Q: What does DFT-r2SCAN give for the neutral point defect V_Si (next to 3 Nb, 4 Sc and 2 Si) in NbScSi2 (space group Pmc21) (32-atom cell, from the pure elements) (remark: doubtful: it includes the strain energy of another functional's geometry)?
A: The E_f is 2.63 eV.